| Crystal | Symmetry | Theory | Result |
|---|---|---|---|
| monoclinic rubidium copper mercury chloride (Rb3CuHg2Cl9) | C2/m, #12 | r²SCAN+U+rVV10 | 4p-projected electron count per Rb site in the occupied bands 6.0; DOS-weighted average of E − E_VBM over occupied Rb 4p states -9.32 eV; 3d-projected electron count per Cu site in the occupied bands 9.4; DOS-weighted average of E − E_VBM over occupied Cu 3d states -3.57 eV; 5d-projected electron count per Hg site in the occupied bands 9.9; DOS-weighted average of E − E_VBM over occupied Hg 5d states -5.90 eV |
| orthorhombic intermetallic Ca3Au | Pnma, #62 | r2SCAN | 5d-projected electron count per Au site in the occupied bands 9.9; centroid of the occupied Au 5d PDOS (EF = 0) -4.87 eV |
| K2PdBr2Cl2 | Cmmm | r²SCAN+rVV10 | 3p-projected electron count per Cl site in the occupied bands 5.6; DOS-weighted average of E − E_VBM over occupied Cl 3p states -2.61 eV |
| rocksalt potassium chloride | Fm-3m, #225 | r²SCAN+rVV10 | 3p-projected electron count per K site in the occupied bands 6.0; DOS-weighted average of E − E_VBM over occupied K 3p states -10.80 eV; 3p-projected electron count per Cl site in the occupied bands 5.8; DOS-weighted average of E − E_VBM over occupied Cl 3p states -0.44 eV |
| NbNiRu | Amm2 | r2SCAN | 4d-projected electron count per Nb site in the occupied bands 4.2; centroid of the occupied Nb 4d PDOS (EF = 0) -3.11 eV; 3d-projected electron count per Ni site in the occupied bands 8.8; centroid of the occupied Ni 3d PDOS (EF = 0) -2.27 eV; 4d-projected electron count per Ru site in the occupied bands 7.3; centroid of the occupied Ru 4d PDOS (EF = 0) -2.94 eV |
| orthorhombic intermetallic Y2Co2In | Immm, #71 | r2SCAN | 5p-projected electron count per In site in the occupied bands 2.6; centroid of the occupied In 5p PDOS (EF = 0) -2.14 eV |
| orthorhombic calcium tin germanide (Ca2SnGe) | Amm2, #38 | r2SCAN | 4p-projected electron count per Ge site in the occupied bands 3.6; centroid of the occupied Ge 4p PDOS (EF = 0) -2.46 eV |
| trigonal strontium scandium vanadium oxide (Sr3ScV2O9) | P-3m1, #164 | r²SCAN+U | 3d-projected electron count per Sc site in the occupied bands 1.3; centroid of the occupied Sc 3d PDOS (EF = 0) -4.57 eV; 3d-projected electron count per V site in the occupied bands 2.9; centroid of the occupied V 3d PDOS (EF = 0) -4.95 eV; 2p-projected electron count per O site in the occupied bands 5.0; centroid of the occupied O 2p PDOS (EF = 0) -4.01 eV |
| rhombohedral In2Zr3OF12 | R-3m, #166 | r2SCAN | 5s-projected electron count per In site in the occupied bands 1.9; DOS-weighted average of E − E_VBM over occupied In 5s states -1.22 eV; 5p-projected electron count per In site in the occupied bands 0.4; DOS-weighted average of E − E_VBM over occupied In 5p states -4.77 eV; 4d-projected electron count per Zr site in the occupied bands 1.5; DOS-weighted average of E − E_VBM over occupied Zr 4d states -5.91 eV |
| orthorhombic Cu3GeO4 | Pmn2_1, #31 | r²SCAN+U | 2p-projected electron count per O site in the occupied bands 5.1; centroid of the occupied O 2p PDOS (EF = 0) -4.89 eV |
| monoclinic NiGeTe | P2_1/c, #14 | r2SCAN | 5s-projected electron count per Te site in the occupied bands 1.8; centroid of the occupied Te 5s PDOS (EF = 0) -11.94 eV; 5p-projected electron count per Te site in the occupied bands 4.2; centroid of the occupied Te 5p PDOS (EF = 0) -3.76 eV |
| tetragonal barium strontium sulfide (BaSrS2) | P4/nmm, #129 | r²SCAN+rVV10 | 5p-projected electron count per Ba site in the occupied bands 6.0; DOS-weighted average of E − E_VBM over occupied Ba 5p states -11.39 eV; 3p-projected electron count per S site in the occupied bands 5.5; DOS-weighted average of E − E_VBM over occupied S 3p states -0.90 eV |
| NaGaNb(PO4)3 | R3c | r2SCAN | 4s-projected electron count per Ga site in the occupied bands 0.5; DOS-weighted average of E − E_VBM over occupied Ga 4s states -8.04 eV; 4p-projected electron count per Ga site in the occupied bands 0.8; DOS-weighted average of E − E_VBM over occupied Ga 4p states -5.57 eV; 4d-projected electron count per Nb site in the occupied bands 2.5; DOS-weighted average of E − E_VBM over occupied Nb 4d states -4.95 eV |
| monoclinic thallium magnesium tin chloride (Tl2MgSnCl6) | P2_1/c, #14 | r²SCAN+rVV10 | 6s-projected electron count per Tl site in the occupied bands 2.0; DOS-weighted average of E − E_VBM over occupied Tl 6s states -3.39 eV; 6p-projected electron count per Tl site in the occupied bands 0.7; 5s-projected electron count per Sn site in the occupied bands 1.9; DOS-weighted average of E − E_VBM over occupied Sn 5s states -4.29 eV; 5p-projected electron count per Sn site in the occupied bands 1.3 |
| tetragonal intermetallic Sc5AgGa2 | I4/mcm, #140 | r2SCAN | 3d-projected electron count per Sc site in the occupied bands 1.8; centroid of the occupied Sc 3d PDOS (EF = 0) -1.32 eV; 4d-projected electron count per Ag site in the occupied bands 9.7; centroid of the occupied Ag 4d PDOS (EF = 0) -5.24 eV; 4s-projected electron count per Ga site in the occupied bands 1.2; centroid of the occupied Ga 4s PDOS (EF = 0) -6.56 eV |
| trigonal zinc ferrite | P3m1, #156 | r²SCAN+U | 3d-projected electron count per Zn site in the occupied bands 9.9; DOS-weighted average of E − E_VBM over occupied Zn 3d states -4.74 eV; 3d-projected electron count per Fe site in the occupied bands 5.6; DOS-weighted average of E − E_VBM over occupied Fe 3d states -5.97 eV; 2p-projected electron count per O site in the occupied bands 5.2; DOS-weighted average of E − E_VBM over occupied O 2p states -3.21 eV |
| monoclinic scandium magnesium hafnium phosphide (Sc2MgHfP4) | P2/m, #10 | r2SCAN | 3d-projected electron count per Sc site in the occupied bands 1.8; 5d-projected electron count per Hf site in the occupied bands 2.9; 3p-projected electron count per P site in the occupied bands 4.2; centroid of the occupied P 3p PDOS (EF = 0) -2.66 eV |
| orthorhombic manganese gallium germanide (Mn5Ga3Ge2) | Cmcm, #63 | r2SCAN | 4s-projected electron count per Ge site in the occupied bands 1.5; centroid of the occupied Ge 4s PDOS (EF = 0) -9.22 eV; 4p-projected electron count per Ge site in the occupied bands 3.1; centroid of the occupied Ge 4p PDOS (EF = 0) -3.76 eV |
| tetragonal intermetallic CaPd2Zn9 | I4_1/amd, #141 | r2SCAN | 4d-projected electron count per Pd site in the occupied bands 9.6; centroid of the occupied Pd 4d PDOS (EF = 0) -3.44 eV; 3d-projected electron count per Zn site in the occupied bands 10; centroid of the occupied Zn 3d PDOS (EF = 0) -7.55 eV |
| monoclinic intermetallic Ag5Au2Zn4 | C2/m, #12 | r2SCAN | 4d-projected electron count per Ag site in the occupied bands 9.9; centroid of the occupied Ag 4d PDOS (EF = 0) -5.15 eV; 5d-projected electron count per Au site in the occupied bands 9.8; centroid of the occupied Au 5d PDOS (EF = 0) -4.84 eV; 3d-projected electron count per Zn site in the occupied bands 10; centroid of the occupied Zn 3d PDOS (EF = 0) -7.79 eV |
| orthorhombic gold scandium tin selenide (AuScSnSe3) | Pnma, #62 | r²SCAN+rVV10 | 4p-projected electron count per Se site in the occupied bands 4.6; DOS-weighted average of E − E_VBM over occupied Se 4p states -3.14 eV |
| CsEu(BH4)3 | P21212 | r2SCAN | 2p-projected electron count per B site in the occupied bands 2.8; DOS-weighted average of E − E_VBM over occupied B 2p states -5.31 eV; 1s-projected electron count per H site in the occupied bands 1.0; DOS-weighted average of E − E_VBM over occupied H 1s states -6.48 eV |
| NaAgSrBr4 | Imma | r²SCAN+rVV10 | 4d-projected electron count per Ag site in the occupied bands 9.9; DOS-weighted average of E − E_VBM over occupied Ag 4d states -1.63 eV; 4p-projected electron count per Br site in the occupied bands 5.7; DOS-weighted average of E − E_VBM over occupied Br 4p states -1.72 eV |
| tetragonal thallium samarium molybdenum oxide (TlSmMo2O8) | P4/nnc, #126 | r2SCAN | 6s-projected electron count per Tl site in the occupied bands 1.9; DOS-weighted average of E − E_VBM over occupied Tl 6s states -2.42 eV; 6p-projected electron count per Tl site in the occupied bands 0.4; DOS-weighted average of E − E_VBM over occupied Tl 6p states -2.61 eV; 5d-projected electron count per Sm site in the occupied bands 1.1; DOS-weighted average of E − E_VBM over occupied Sm 5d states -3.10 eV |
| Sr3Rh7B2 | R-3m | r2SCAN | 4d-projected electron count per Rh site in the occupied bands 8.4; centroid of the occupied Rh 4d PDOS (EF = 0) -2.20 eV; 2p-projected electron count per B site in the occupied bands 2.3; centroid of the occupied B 2p PDOS (EF = 0) -4.14 eV |
| monoclinic intermetallic Co2Ni8Zn | C2/m, #12 | r2SCAN | 3d-projected electron count per Co site in the occupied bands 7.7; centroid of the occupied Co 3d PDOS (EF = 0) -3.05 eV; 3d-projected electron count per Ni site in the occupied bands 8.8; centroid of the occupied Ni 3d PDOS (EF = 0) -2.27 eV; 3d-projected electron count per Zn site in the occupied bands 10; centroid of the occupied Zn 3d PDOS (EF = 0) -7.46 eV |
| Bi2Ga4O9 | Pbam | r2SCAN | 4p-projected electron count per Ga site in the occupied bands 0.8; DOS-weighted average of E − E_VBM over occupied Ga 4p states -3.29 eV; 2p-projected electron count per O site in the occupied bands 5.0; DOS-weighted average of E − E_VBM over occupied O 2p states -2.17 eV |
| monoclinic europium ytterbium niobium oxide (Eu2YbNbO6) | P2_1/c, #14 | r2SCAN | 5d-projected electron count per Eu site in the occupied bands 0.9; DOS-weighted average of E − E_VBM over occupied Eu 5d states -5.23 eV; 4f-projected electron count per Eu site in the occupied bands 6.7; DOS-weighted average of E − E_VBM over occupied Eu 4f states -0.31 eV; 5d-projected electron count per Yb site in the occupied bands 1.0; DOS-weighted average of E − E_VBM over occupied Yb 5d states -5.39 eV |
| monoclinic potassium chromium sulfide (KCr5S8) | C2/m, #12 | r2SCAN | 3p-projected electron count per K site in the occupied bands 6.0; DOS-weighted average of E − E_VBM over occupied K 3p states -14.07 eV; 3d-projected electron count per Cr site in the occupied bands 4.7; DOS-weighted average of E − E_VBM over occupied Cr 3d states -2.41 eV; 3p-projected electron count per S site in the occupied bands 4.7; DOS-weighted average of E − E_VBM over occupied S 3p states -3.18 eV |
| triclinic C26H30Cu2N4O10 | P-1, #2 | r²SCAN+rVV10 | 2p-projected electron count per N site in the occupied bands 3.6; DOS-weighted average of E − E_VBM over occupied N 2p states -5.17 eV; 1s-projected electron count per H site in the occupied bands 0.7; DOS-weighted average of E − E_VBM over occupied H 1s states -5.63 eV; 3d-projected electron count per Cu site in the occupied bands 9.2; DOS-weighted average of E − E_VBM over occupied Cu 3d states -2.19 eV |
| orthorhombic intermetallic La12Cu5Sn | Immm, #71 | r2SCAN | 5s-projected electron count per Sn site in the occupied bands 1.4; centroid of the occupied Sn 5s PDOS (EF = 0) -7.15 eV; 5p-projected electron count per Sn site in the occupied bands 3.0; centroid of the occupied Sn 5p PDOS (EF = 0) -1.81 eV |
| Na3Eu(CO3)3 | Ama2 | r2SCAN | 2p-projected electron count per O site in the occupied bands 4.8; DOS-weighted average of E − E_VBM over occupied O 2p states -3.23 eV |